First-principles data

bare Ru(0001) slab, reaction Ru(PhEt)(Et-chd) → Ru(PhEt)* + Et-chd* (Ru(PhEt)(Et-chd) = (1-ethyl-1,4-cyclohexadiene)(ethylbenzene)ruthenium) at a full inhibitor layer of pyridine (bound by pyridine → pyridine*; 2.5 per nm²), less one molecule per cell,, simulation cell cross-section 1.57 nm² by r²SCAN+rVV10 (remark: not checked against measurements) => reaction energy before product desorption, relative to the separated reactants -2.56 eV
decomposition of chemisorbed or physisorbed AlCl2I to surface-bound AlClI and Cl on Al/Sc-terminated Al3Sc(111) by rev-vdW-DF2 (remark: this method puts whole depositions too far uphill) => surface reaction energy ΔE, each adsorbate in its own cell 0.02 eV
β-Si3N4(0001) substrate with reactive-site densities of 6.0 NH2/nm² and 6.0 NH/nm², reaction N-H* + N-SiH2(NHtBu)* → (N)2SiH2* + tBuNH2 (later ligand exchange; following N-H* + SiH2(NHtBu)2 → N-SiH2(NHtBu)* + tBuNH2; the grafted Si is bonded to one NH of the surface), periodic surface cell, 1.50 nm² by RPBE//r²SCAN+rVV10 (remark: not checked against measurements) => ΔE_rxn (separated products) 0.23 eV, reaction energy, final state = products on the surface before desorption 0.39 eV, desorption energy of the gaseous product -0.16 eV
reaction cod* + O* → cyclo[CCH2CH2CHCHCH2CH2CH]* + OH* on Ir(111), cod: 1,5-cyclooctadiene by optB88-vdW//rev-vdW-DF2 (remark: not checked against measurements) => surface reaction energy ΔE, each adsorbate in its own cell -0.10 eV
C2H6(ads) → 2 CH3(ads) on Mo(110) by RPBE//rev-vdW-DF2 (remark: not checked against measurements) => surface reaction energy ΔE, each adsorbate in its own cell -0.38 eV
bare Co(0001) slab, reaction C6H6N* + H2O → aniline + OH* at a full inhibitor layer of aniline (bound by aniline → C6H6N* + ½ H2; 2.0 per nm²), simulation cell cross-section 1.47 nm² by RPBE//r²SCAN+rVV10 (remark: r2SCAN+rVV10 missed its lab check on layers' densities and losses; the reference surface isn't in its lowest form) => reaction energy before product desorption, relative to the separated reactants -0.10 eV, overall energy change of reaction from isolated reactants to isolated products -1.03 eV, desorption energy of the gaseous by-product -0.92 eV
the reaction cyclo[CH2CH2CH2CHCHCH]* → chd* + H* on Cu(111), chd: 1,3-cyclohexadiene by RPBE//rev-vdW-DF2 (remark: not checked against measurements) => surface reaction energy ΔE, each adsorbate in its own cell 0.24 eV
amorphous SiO2 with 4.1 OH/nm², reaction O-H* + HfCp(NMe2)3 → O-Hf(C5H5)(NMe2)2* + HNMe2 (HfCp(NMe2)3 = (cyclopentadienyl)tris(dimethylamido)hafnium) at a full inhibitor layer of bis(dimethylamino)dimethylsilane (bound by SiMe2(NMe2)2 + H* → SiC4H12N* + C2H7N; 2.1 per nm²), simulation cell cross-section 1.45 nm² by r²SCAN+rVV10 (remark: not checked against measurements; includes a rearrangement of the surface; one patch of a glass that a learned potential made; the slab has a lower form) => reaction energy before product desorption, relative to the separated reactants -1.00 eV, overall energy change of reaction from isolated reactants to isolated products -0.55 eV
H-passivated Si(100)-2×1 with each dimer atom bonded to one H, reaction GeH4 → GeH3* + H* (opening one of the surface's Si-Si bonds), simulation cell cross-section 1.18 nm² by rev-vdW-DF2//r²SCAN+rVV10 (remark: not checked against measurements) => reaction energy before product desorption, relative to the separated reactants -0.29 eV
hydroxylated m-ZrO2(-111) with 4.5 × 10¹⁴ bridging OH/cm², reaction O-H* + Ru(EtCp)2 → O-Ru(EtCp)* + EtCpH (Ru(EtCp)2 = bis(ethylcyclopentadienyl)ruthenium) at a full inhibitor layer of aniline (bound by aniline + OH* → C6H6N* + H2O; 2.3 per nm²), less one molecule per cell,, simulation cell cross-section 1.33 nm² by rev-vdW-DF2//r²SCAN+rVV10 (remark: not checked against measurements) => reaction energy before product desorption, relative to the separated reactants 0.68 eV
reaction HBr* → Br* + H* on Si/Ti-terminated C54-TiSi2(131) (axes a < b < c) by optB88-vdW//rev-vdW-DF2 (remark: not checked against measurements) => surface reaction energy ΔE, each adsorbate in its own cell -2.17 eV
fluorinated (-111) surface of monoclinic HfO2 with 18.3 F atoms per nm², ligand transfer F* + AlCl(CH3)2 → Cl* + AlF(CH3)2, which hands Cl to a top Hf atom (originally bonded to 5 F and 3 O), 1.31 nm^2 surface supercell by ωB97M-V//r²SCAN+rVV10 (remark: not checked against measurements; the ligand ends on another atom; the starting site has a lower form; the surface is metastable, as it has a lower form) => ΔE_r from isolated reactants to desorbed products 0.11 eV, product desorption energy 1.20 eV
amorphous Al2O3 with 7.2 OH/nm², reaction O-H* + MoO2Br2 → O-MoO2Br* + HBr at a full inhibitor layer of bis(dimethylamino)dimethylsilane (bound by SiMe2(NMe2)2 + H* → SiC4H12N* + C2H7N; 1.8 per nm²), simulation cell cross-section 1.11 nm² by optB88-vdW//r²SCAN+rVV10 (remark: not checked against measurements; one patch of a glass that a learned potential made; the slab has a lower form) => overall energy change of reaction from isolated reactants to isolated products -0.19 eV
CHCHCHCCH* → CHCHCCH* + CH* on hex. MoSi2(10-11) (Si-term.) by r²SCAN+rVV10//rev-vdW-DF2 (remark: not checked against measurements) => surface reaction energy ΔE, each adsorbate in its own cell -0.39 eV
reaction Ti(CH3)(Cp)* → Ti(CH3)* + (Cp)* on Al-terminated Al3Ti(110) by rev-vdW-DF2 (remark: this method puts whole depositions too far uphill) => surface reaction energy ΔE, each adsorbate in its own cell 1.29 eV
NH3* + O* → NH2* + OH* step on the (110) surface of W by rev-vdW-DF2 (remark: not checked against measurements) => surface reaction energy ΔE, each adsorbate in its own cell 0.41 eV